Computed values

Ru(C₂H₅)(CO) adsorbed on the Ru (0001) facet; optB88-vdW//rev-vdW-DF2 (remark: the same calculation in rev-vdW-DF2 missed its lab check; some starts fell apart, so it may be short-lived); formation energy referenced to solid Ru and gas-phase CH₄, H₂O and H₂ 2.73 eV